Computed values

| compound | method | remark | activation energy from the adsorbed reactant [eV] |
|---|---|---|---|
| decomposition of adsorbed RuH2(PF3) to adsorbed RuH2 and adsorbed PF3 on the Ru(0001) surface | r2SCAN+rVV10//rev-vdW-DF2 | the same calculation in rev-vdW-DF2 missed its lab check; an earlier saddle may be higher | 0.08 |
| Mo(cyclo-C(CH2)CHCHCHCHCH)* → Mo* + cyclo-C(CH2)CHCHCHCHCH* on Mo(110) | r2SCAN+rVV10//rev-vdW-DF2 | the same calculation in rev-vdW-DF2 missed its lab check | 0.65 |